Computed values

At the DFT-HSE06 level, Cr3Si-type V3As shows a cell volume per atom of 12.8 Å³ per atom.
At the DFT-HSE06 level, hexagonal NiZnTa in No. 194 shows a K0 of 192 GPa.
At the DFT-PBEsol level, Mg2YNi2 in I4/mmm (remark: without LO-TO splitting) shows a top zone-centre optical mode of 352 cm⁻¹.
According to SevenNet-l3i5 (machine-learned potential), tetragonal MnCuGdGe2 in No. 119 has a softest optical mode frequency at q = 0 (negative if unstable) of 84.08 cm⁻¹.